Crystal & Case & Method & Remark & Result \\
\hline
polar orthorhombic (Pca21) Hf0.25Zr0.75O2 with Ge on 6.25% of the cation sites & stress-free, one quasi-random Zr23Hf7Ge2O64 cell & DFT-HSE06 & not checked against measurements & lattice parameter a 5.302 Å; b 5.030 Å; cell length c 5.064 Å \\
lanthanum-doped wurtzite Al$_{0.75}$Sc$_{0.25}$N (8.33% of cation sites) & zero pressure, one Al$_{32}$Sc$_{12}$La$_4$N$_{48}$ SQS & DFT-PBEsol & not checked against measurements & lattice parameter a 3.297 Å; cell length c 5.075 Å \\
wurtzite ZnO with Ca on 33.3% of the cation sites & stress-free, one quasi-random Zn32Ca16O48 cell & r2SCAN+rVV10 & not checked against measurements & lattice parameter a 3.427 Å; cell length c 5.187 Å \\
layered hexagonal (held flat) AlN with Er on 16.7% of the cation sites & stress-free, one quasi-random Al40Er8N48 cell & DFT (LDA) & not checked against measurements & lattice parameter a 3.377 Å; cell length c 4.304 Å \\